Simulation summary

Compound	Space group	Case	Functional	Result
CuPt2Zn	#119	-	PET-OMat-S (machine-learned potential)	lowest zone-center optical phonon frequency (negative if imaginary) 96.58 cm-1
Ti2GaN	R3m	-	DFT (LDA)	lowest zone-center optical phonon frequency (negative if imaginary) 124.1 cm-1
Li2CdSnS4	I-42m	-3% biaxial strain in the (001) plane	DFT-PBEsol	lowest zone-center optical phonon frequency (negative if imaginary) 68.52 cm-1; average high-frequency dielectric constant 5.237; directionally averaged long-wavelength refractive index 2.288; birefringence Δn (ne − no) -0.071
LaSc2Cu	#99	with the lattice vectors of LaY2Cu	DFT (LDA)	lowest zone-center optical phonon frequency (negative if imaginary) 59.87 cm-1